Computed values

According to r2SCAN, SnAu2Ag9 (P4/mmm) has a C11 of 123 GPa, a C12 of 95.8 GPa, a C13 of 94.0 GPa, a C33 of 122 GPa, a C44 of 38.4 GPa and a C66 of 33.5 GPa.

According to r2SCAN, LaMg2Zn2Sn2 (R-3m) has a shortest Zn–Zn distance of 2.66 angstrom, a dNN(Mg–Zn) of 2.78 angstrom, a dNN(Zn–Sn) of 2.86 angstrom and a dNN(La–Sn) of 3.35 angstrom.